Calculated properties

atomic carbon incorporated interstitially just below the Al-terminated (001) facet of θ-CuAl$_{2}$ (1.4 C atoms/nm², most stable site up to 2.15 Å deep) was studied in rev-vdW-DF2, where its maximum host-atom displacement Δr$_{max}$ equals 0.70 Å and its strain energy in the host matrix equals 0.63 eV.
Within ωB97M-V//ωB97X-D3(BJ), the gas-phase dissociative electron attachment e⁻ + WOF4(NHMe2) → WOF3(NHMe2) + F⁻ (remark: not checked against measurements) is found to have a thermodynamic threshold energy at 0 K of 1.54 eV.
the gas-phase reaction of CuCl with CH$_{3}$ to give atomic copper and CH$_{3}$Cl was studied in r²SCAN-D4//ωB97X-D3(BJ) (remark: the same calculation in ωB97M-V missed its lab check on transition metals' reaction enthalpies), where its heat of reaction ΔH at 298 K equals 28.6 kJ mol⁻¹.
Within ωB97M-V//r²SCAN+rVV10, the reaction O-H* + O-Ta(NMe2)4* → (O)2Ta(NMe2)3* + HNMe2 (later ligand exchange; following O-H* + Ta(NMe2)5 → O-Ta(NMe2)4* + HNMe2; the grafted Ta is bonded to two O of the surface) on amorphous InGaZnO$_{4}$ with 6.9 OH/nm² (1.16 nm² cell) (remark: not checked against measurements; one patch of a glass that a learned potential made) is found to have a reaction energy ΔE$_{r}$ to the isolated products of 1.74 eV, a ΔE$_{r}$ to the adsorbed product state, prior to desorption of 0.73 eV and an E$_{des}$ of the gaseous product of 1.01 eV.
Within r²SCAN on r²SCAN+rVV10 geometries, a surface Al atom (bonded to 6 Ru and 2 Al, and to O of the adsorbate; level with the adsorbate-free surface's top heavy atom) beside reacted MoO2Cl2 (split into Cl2MoO (on Al and Ru) and O (on Al and Ru)) on bare RuAl (110) substrate (coverage 1.00 per nm²) (remark: other products may be lower) is found to have an Al Bader charge (ground state) of 2.02 e and a Q$_{Bader}$ of Al (final state, incl. core-hole charge) of 0.95 e.
Within transition-state theory on r²SCAN+rVV10, the reaction O-H* + HfCl4 → O-HfCl3* + HCl (first ligand exchange) on dried amorphous SiO2, with strained, exposed Si and 1.4 free OH per nm² (1.45 nm² cell) (remark: this method missed its lab check on barriers; a higher saddle may lie on the way; a lower path may exist; one patch of a glass that a learned potential made) is found to have a base-10 logarithm of the per-site rate (s⁻¹, per free site) of barrier crossing from the gas at 1 Torr and 300 °C of 4.0, a base-10 logarithm of the per-site rate (s⁻¹, per free site) of barrier crossing from the gas at 1 Torr and 400 °C of 3.6, a common logarithm of the rate constant in s⁻¹ for the adsorbed reactant to cross the barrier at 100 °C of 2.3, a common logarithm of the rate constant in s⁻¹ for the adsorbed reactant to cross the barrier at 200 °C of 4.5, a common logarithm of the rate constant in s⁻¹ for the adsorbed reactant to cross the barrier at 300 °C of 5.9 and a common logarithm of the rate constant in s⁻¹ for the adsorbed reactant to cross the barrier at 400 °C of 6.9.
the reaction MoHCp2* → MoH(Cp)* + (Cp)* on Mo/N-terminated β-Mo2N(001) was studied in harmonic transition-state theory on RPBE//rev-vdW-DF2 (remark: no saddle, as the path falls straight to the products), where its base-10 logarithm of the forward reaction rate constant in s⁻¹ at 200 °C equals 13.0, its base-10 logarithm of the forward reaction rate constant in s⁻¹ at 300 °C equals 13.0, its base-10 logarithm of the forward reaction rate constant in s⁻¹ at 400 °C equals 13.0 and its lg(k$_{rev}$/s⁻¹) at 300 °C, site-normalised, unit coverages equals 8.2.
Within ωB97X-D3(BJ), gaseous AsOF2⁻ (singlet, anion of: difluorooxoarsenic) is found to have an As-O internuclear distance of 1.633 Å, an As–F distance (center to ligand) of 1.818 Å, a θ(F–As–F) of 92 ° and an angle subtended at As by F and O of 104 °.
Within ωB97M-V/SMD//B3LYP-D4 with no outer waters, the aqueous [Sr(C$_{2}$H$_{4}$O$_{7}$P$_{2}$)(H$_{2}$O)$_{5}$]²⁻ ion (distorted square antiprismatic, singlet, ligand bound by 1 alcohol OH and 2 phosphoryl O, protonated at coordinated alcohol O; ligand, in any protonation state: 1-hydroxyethane-1,1-diphosphonate) is found to have a lowest Wiberg bond order from Sr to the ligand's phosphoryl O of 0.05, a highest Wiberg bond order from Sr to the ligand's phosphoryl O of 0.07, a Wiberg bond order from Sr to the ligand's alcohol OH of 0.04, a smallest Sr–O(water) Wiberg bond index (WBI) of 0.04 and a maximum strontium–water bond order (Wiberg) of 0.05.
Within ωB97X-D3(BJ), gaseous SiH3(NCO)⁻ (doublet, anion of: (isocyanato)silane) (remark: the ion is at best metastable) is found to have a Si–H distance (center to ligand) of 1.504 Å, a Si-N internuclear distance of 1.685 Å, a minimum H-Si-H angle of 104 °, a widest angle at silicon between two Si–H bonds of 105 °, a minimum H-Si-N angle of 112 ° and a largest hydrogen–silicon–nitrogen bond angle of 117 °.
Within harmonic transition-state theory on rev-vdW-DF2, the surface reaction W(C$_{2}$H$_{4}$)F$_{5}$_ads → WF$_{5}$_ads + C$_{2}$H$_{4}$_ads over W(110) (remark: this method missed its lab check on barriers; the saddle is mainly another motion than the bond's breaking) is found to have a lg(k$_{rev}$/s⁻¹) at 300 °C, site-normalised, unit coverages of 0.4.
Within transition-state theory on optB88-vdW//r²SCAN+rVV10, 1,3-dimethylimidazol-2-ylidene adsorbed on amorphous Si$_{3}$N$_{4}$ film surface with NH$_{2}$ and NH site densities of 4.3 and 4.3 nm⁻², respectively (1.16 nm² cell, gas at 10 Pa) (remark: not checked against measurements; one patch of a glass that a learned potential made; the slab has a lower form) is found to have a log10 of the equilibrium fractional coverage of the molecular (non-dissociated) precursor state at 250 °C, ignoring its reactions of -2.8.